Within r²SCAN, an O atom (bonded to 1 Ga and 3 Zn at 1.95 to 2.11 Å) in a-GaZnO (Ga:Zn = 1:5) (defect-free, quenched sample 3) (remark: such values missed their lab check; a learned potential made the glass) is found to have a C_Q (e²qQ/h) of ¹⁷O of 2.01 MHz and a quadrupolar asymmetry parameter ηQ of 0.64.

An O atom (neighbours Ga at 1.80 Å (which has 4 O), Ga at 1.83 Å (4 O), Zn at 2.22 Å (5 O); 3.14 Å from the defect) at an O vacancy holding one H (charge +1; as H on metal; the missing O was bonded to 3 Ga; nearest metals Ga at 1.8 Å, Ga at 1.9 Å, Ga at 2.8 Å, Ga at 3.5 Å and Ga at 3.7 Å) in a-GaZnO (Ga:Zn = 2:1) was studied in HSE06 on r2SCAN geometries (remark: such values missed their lab check; a learned potential made the glass; includes a lasting rearrangement of the glass; the sign means little, as η is near 1), where its C_Q (e²qQ/h) of ¹⁷O equals -5.50 MHz and its quadrupolar asymmetry parameter ηQ equals 0.90.

An O atom (bonded to 2 In and 1 Ga; 3.08 Å from the defect) at an O vacancy with one H 2.9 Å away (charge -1; as H on metal; the missing O was bonded to 2 In, 1 Ga and 1 Zn; the metals nearest to the vacant site are Ga at 1.4 Å, In at 2.0 Å, In at 2.2 Å, Zn at 2.4 Å and Ga at 3.2 Å) in amorphous oxide with a metal composition of In:Ga:Zn = 3:1:1 was studied in HSE06 on r2SCAN geometries (remark: such values missed their lab check; a learned potential made the glass; the structure isn't a minimum in HSE06; it may ionize in a larger cell; metals trap two of the electrons, and in HSE06 such forms are almost never as stable as charge +1), where its C_Q (e²qQ/h) of ¹⁷O equals 5.51 MHz.

An O atom (bonded to 2 Ga and 1 Zn at 1.80 to 1.99 Å) in amorphous Ga-Zn oxide (Ga:Zn = 5:1) (defect-free, quenched sample 3) was studied in r²SCAN (remark: such values missed their lab check; a learned potential made the glass), where its C_Q (e²qQ/h) of ¹⁷O equals 4.97 MHz and its quadrupolar asymmetry parameter ηQ equals 0.61.

An O atom (bonded to 3 In and 1 Ga; 3.98 Å from the defect) at an O vacancy holding one H (charge +1; as H on metal; the missing O was bonded to 1 In and 2 Zn; nearest metals Zn at 1.9 Å, In at 1.9 Å, Zn at 1.9 Å, Ga at 3.5 Å and Ga at 3.7 Å) in amorphous oxide with a metal composition of In:Ga:Zn = 1:2:1 was studied in r²SCAN (remark: such values missed their lab check; a learned potential made the glass; includes a lasting rearrangement of the glass), where its C_Q (e²qQ/h) of ¹⁷O equals 2.51 MHz and its quadrupolar asymmetry parameter ηQ equals 0.80.

Within r²SCAN, an O atom (bonded to 4 In; 3.66 Å from the defect) at an O vacancy (charge 0; the missing O was bonded to 3 In and 1 Zn; nearest metals In at 2.0 Å, In at 2.1 Å, In at 2.5 Å, Zn at 2.8 Å and In at 3.0 Å) in a-InZnO (In:Zn = 2:1) (remark: such values missed their lab check; a learned potential made the glass; it may ionize in a larger cell) is found to have a C_Q (e²qQ/h) of ¹⁷O of 1.68 MHz and a quadrupolar asymmetry parameter ηQ of 0.82.

An O atom (bonded to 4 In; 3.97 Å from the defect) at interstitial H (charge -1; as H on metal; nearest metals In at 1.8 Å, In at 2.1 Å, In at 2.3 Å, In at 2.8 Å and In at 3.5 Å) in a-InGaO (In:Ga = 3:1) was studied in HSE06 on r2SCAN geometries (remark: such values missed their lab check; a learned potential made the glass; usually not the lowest form at this charge), where its C_Q (e²qQ/h) of ¹⁷O equals -1.45 MHz.

An O atom (bonded to 2 In and 2 Zn; 3.10 Å from the defect) at an O vacancy (charge +2; the missing O was bonded to 2 In and 2 Zn; nearest metals Zn at 2.1 Å, Zn at 2.3 Å, In at 2.4 Å, In at 2.4 Å and Zn at 2.8 Å) in amorphous In-Zn oxide (In:Zn = 1:2) was studied in LAK on r2SCAN geometries (remark: such values missed their lab check; a learned potential made the glass; includes a lasting rearrangement of the glass), where its C_Q (e²qQ/h) of ¹⁷O equals -3.16 MHz.

Within HSE06 on r2SCAN geometries, an O atom (bonded to 3 In and 1 Zn at 1.97 to 2.28 Å) in a-InZnO (In:Zn = 5:1) (defect-free, quenched sample 5) (remark: such values missed their lab check; a learned potential made the glass) is found to have a C_Q (e²qQ/h) of ¹⁷O of 2.43 MHz.

An O atom (bonded to 1 In and 2 Ga; 3.01 Å from the defect) at interstitial H (charge -1; as a hydroxyl; nearest metals Zn at 2.3 Å, Zn at 2.4 Å, In at 2.4 Å, Zn at 2.5 Å and Ga at 3.3 Å) in amorphous oxide with a metal composition of In:Ga:Zn = 2:1:2 was studied in HSE06 on r2SCAN geometries (remark: such values missed their lab check; a learned potential made the glass; it may ionize in a larger cell; metals trap two of the electrons, and in HSE06 such forms are almost never as stable as charge +1), where its C_Q (e²qQ/h) of ¹⁷O equals 5.60 MHz.

An O atom (bonded to 2 In and 1 Ga; 3.74 Å from the defect) at interstitial H (charge +1; as a hydroxyl; nearest metals Ga at 2.4 Å, In at 2.6 Å, Ga at 2.7 Å, Ga at 2.7 Å and In at 3.2 Å) in amorphous oxide with a metal composition of In:Ga:Zn = 3:2:1 was studied in HSE06 on r2SCAN geometries (remark: such values missed their lab check; a learned potential made the glass), where its C_Q (e²qQ/h) of ¹⁷O equals 5.84 MHz.

Within LAK on r2SCAN geometries, an O atom (bonded to 3 Ga; 3.06 Å from the defect) at an O vacancy holding one H (charge +1; as H on metal; the missing O was bonded to 1 In and 2 Ga; nearest metals Ga at 2.0 Å, In at 2.1 Å, Ga at 3.0 Å, Ga at 3.1 Å and Ga at 3.6 Å) in a-InGaO (In:Ga = 1:5) (remark: such values missed their lab check; a learned potential made the glass) is found to have a C_Q (e²qQ/h) of ¹⁷O of 4.04 MHz.

Within LAK on r2SCAN geometries, an O atom (bonded to 3 Zn; to 4 Zn without the defect; 3.74 Å from the defect) at an O vacancy holding one H (charge +1; as H on metal; the missing O was bonded to 2 Ga and 2 Zn; nearest metals Ga at 1.8 Å, Ga at 2.1 Å, Zn at 2.4 Å, Zn at 2.4 Å and Zn at 3.5 Å) in a-GaZnO (Ga:Zn = 1:1) (remark: such values missed their lab check; a learned potential made the glass; the sign means little, as η is near 1) is found to have a C_Q (e²qQ/h) of ¹⁷O of 4.11 MHz.

Within LAK on r2SCAN geometries, an O atom (bonded to 2 In and 1 Ga; 3.01 Å from the defect) at interstitial H (charge -1; as H on metal; nearest metals Ga at 1.5 Å, In at 2.0 Å, In at 2.8 Å, Ga at 3.1 Å and In at 3.5 Å) in a-InGaO (In:Ga = 1:1) (remark: such values missed their lab check; a learned potential made the glass; usually not the lowest form at this charge) is found to have a C_Q (e²qQ/h) of ¹⁷O of 5.07 MHz.

An O atom (bonded to 4 Zn; 3.79 Å from the defect) at an O vacancy holding two H (charge 0; as two H on metals; the missing O was bonded to 2 In and 2 Zn; nearest metals Zn at 2.1 Å, Zn at 2.1 Å, In at 2.2 Å, In at 2.8 Å and Zn at 3.2 Å) in amorphous In-Zn oxide (In:Zn = 1:5) was studied in LAK on r2SCAN geometries (remark: such values missed their lab check; a learned potential made the glass), where its C_Q (e²qQ/h) of ¹⁷O equals -1.71 MHz.

Within LAK on r2SCAN geometries, an O atom (bonded to 4 Zn; 2.98 Å from the defect) at interstitial H (charge +1; as a hydroxyl; nearest metals Zn at 2.4 Å, Ga at 2.4 Å, Zn at 2.6 Å, In at 2.7 Å and Ga at 2.8 Å) in amorphous oxide with a metal composition of In:Ga:Zn = 1:1:4 (remark: such values missed their lab check; a learned potential made the glass; includes a lasting rearrangement of the glass) is found to have a C_Q (e²qQ/h) of ¹⁷O of 1.84 MHz.

Within LAK on r2SCAN geometries, an O atom (bonded to 3 In; to 4 In without the defect; 3.29 Å from the defect) at interstitial H (charge +1; as a hydroxyl; nearest metals Zn at 2.6 Å, In at 2.7 Å, In at 3.0 Å, In at 3.0 Å and In at 3.0 Å) in amorphous oxide with a metal composition of In:Ga:Zn = 2:1:1 (remark: such values missed their lab check; a learned potential made the glass; includes a lasting rearrangement of the glass) is found to have a C_Q (e²qQ/h) of ¹⁷O of 5.02 MHz.

Within LAK on r2SCAN geometries, an O atom (bonded to 1 In and 3 Zn; 3.02 Å from the defect) at two interstitial H from a split H2 (charge 0; as one H on metal and a hydroxyl; the metals nearest to either H are Zn at 1.7 Å, Zn at 1.8 Å, In at 2.7 Å, Zn at 2.7 Å and Zn at 2.7 Å) in amorphous oxide with a metal composition of In:Ga:Zn = 5:1:6 (remark: such values missed their lab check; a learned potential made the glass) is found to have a C_Q (e²qQ/h) of ¹⁷O of 1.31 MHz.

An O atom (bonded to 3 In; 3.30 Å from the defect) at an O vacancy with one H 2.0 Å away (charge -1; as H on metal; the missing O was bonded to 3 In and 1 Zn; the metals nearest to the vacant site are Zn at 1.5 Å, In at 2.0 Å, In at 2.3 Å, In at 2.8 Å and In at 3.0 Å) in a-InZnO (In:Zn = 1:1) was studied in HSE06 on r2SCAN geometries (remark: such values missed their lab check; a learned potential made the glass; it may ionize in a larger cell; metals trap two of the electrons, and in HSE06 such forms are almost never as stable as charge +1), where its C_Q (e²qQ/h) of ¹⁷O equals 6.05 MHz.

An O atom (bonded to 2 Ga and 1 Zn; 2.72 Å from the defect) at interstitial H (charge -1; as H on metal; nearest metals Zn at 1.6 Å, Ga at 1.7 Å, Ga at 3.2 Å, Ga at 3.5 Å and Zn at 3.6 Å) in amorphous In-Ga-Zn oxide (In:Ga:Zn = 2:3:1) was studied in r²SCAN (remark: such values missed their lab check; a learned potential made the glass; usually not the lowest form at this charge), where its C_Q (e²qQ/h) of ¹⁷O equals 4.25 MHz and its quadrupolar asymmetry parameter ηQ equals 0.37.

An O atom (bonded to 2 In and 1 Ga at 1.84 to 2.13 Å) in amorphous oxide with a metal composition of In:Ga:Zn = 4:1:1 (defect-free, quenched sample 7) was studied in r²SCAN (remark: such values missed their lab check; a learned potential made the glass), where its C_Q (e²qQ/h) of ¹⁷O equals 5.43 MHz and its quadrupolar asymmetry parameter ηQ equals 0.60.

An O atom (bonded to 2 Ga and 1 Zn; 2.33 Å from the defect) at an O vacancy with one H 4.4 Å away (charge +1; as H on metal; the missing O was bonded to 2 Ga and 1 Zn; the metals nearest to the vacant site are Ga at 1.8 Å, Ga at 2.0 Å, Zn at 2.7 Å, Zn at 2.9 Å and Zn at 3.2 Å) in a-InGaZnO4 cooled at a rate of 3 × 10¹² K/s was studied in HSE06 on r2SCAN geometries (remark: such values missed their lab check; a learned potential made the glass; the sign means little, as η is near 1), where its C_Q (e²qQ/h) of ¹⁷O equals 5.66 MHz.

Within LAK on r2SCAN geometries, an O atom (bonded to 3 In and 1 Zn; 3.31 Å from the defect) at an O vacancy with one H 2.5 Å away (charge -1; as H on metal; the missing O was bonded to 1 In and 3 Zn; the metals nearest to the vacant site are Zn at 1.5 Å, Zn at 1.7 Å, In at 2.1 Å, Zn at 2.1 Å and Zn at 3.1 Å) in a-InZnO (In:Zn = 1:3) (remark: such values missed their lab check; a learned potential made the glass; it may ionize in a larger cell; metals trap two of the electrons, and in HSE06 such forms are almost never as stable as charge +1) is found to have a C_Q (e²qQ/h) of ¹⁷O of -1.41 MHz.

An O atom (bonded to 1 Ga and 3 Zn; 3.42 Å from the defect) at interstitial H (charge +1; as a hydroxyl; nearest metals Zn at 2.4 Å, Zn at 2.6 Å, Ga at 2.6 Å, In at 2.8 Å and Ga at 2.8 Å) in amorphous oxide with a metal composition of In:Ga:Zn = 1:1:2 was studied in r²SCAN (remark: such values missed their lab check; a learned potential made the glass), where its C_Q (e²qQ/h) of ¹⁷O equals 3.72 MHz and its quadrupolar asymmetry parameter ηQ equals 0.12.

An O atom (bonded to 1 Ga and 2 Zn; to 2 Ga and 2 Zn without the defect; 2.23 Å from the defect) at an O vacancy (charge 0; the missing O was bonded to 1 Ga and 3 Zn; nearest metals Ga at 1.4 Å, Zn at 2.0 Å, Zn at 2.4 Å, Zn at 2.5 Å and Ga at 3.4 Å) in a-GaZnO (Ga:Zn = 1:2) was studied in r²SCAN (remark: such values missed their lab check; a learned potential made the glass; includes a lasting rearrangement of the glass), where its C_Q (e²qQ/h) of ¹⁷O equals 5.36 MHz and its quadrupolar asymmetry parameter ηQ equals 0.84.

Within LAK on r2SCAN geometries, an O atom (of a hydroxyl; neighbours Ga at 1.88 Å (which has 4 O), Ga at 1.96 Å (5 O); H at 0.982 Å; 0.98 Å from the defect) at interstitial H (charge +1; as a hydroxyl; nearest metals Ga at 2.5 Å, Ga at 2.5 Å, Ga at 2.7 Å, Ga at 2.9 Å and Ga at 3.1 Å) in amorphous Ga2O3 (remark: such values missed their lab check; a learned potential made the glass) is found to have a C_Q (e²qQ/h) of ¹⁷O of 8.03 MHz and a quadrupolar asymmetry parameter ηQ of 0.43.

An O atom (bonded to 3 In and 1 Ga; 2.55 Å from the defect) at an O vacancy holding one H (charge -1; as H on metal; the missing O was bonded to 2 In and 1 Ga; nearest metals Ga at 1.9 Å, In at 2.2 Å, In at 2.3 Å, In at 3.0 Å and In at 3.6 Å) in a-InGaO (In:Ga = 2:1) was studied in LAK on r2SCAN geometries (remark: such values missed their lab check; a learned potential made the glass; it may ionize in a larger cell; metals trap two of the electrons, and in HSE06 such forms are almost never as stable as charge +1; includes a lasting rearrangement of the glass), where its C_Q (e²qQ/h) of ¹⁷O equals 1.49 MHz.

Within LAK on r2SCAN geometries, an O atom (bonded to 2 Ga and 1 Zn; 3.90 Å from the defect) at interstitial H (charge -1; as a hydroxyl; nearest metals Ga at 2.3 Å, Ga at 2.4 Å, Ga at 2.6 Å, Ga at 2.7 Å and Ga at 2.8 Å) in amorphous In-Ga-Zn oxide (In:Ga:Zn = 1:4:1) (remark: such values missed their lab check; a learned potential made the glass; metals trap two of the electrons, and in HSE06 such forms are almost never as stable as charge +1; includes a lasting rearrangement of the glass) is found to have a C_Q (e²qQ/h) of ¹⁷O of 5.27 MHz.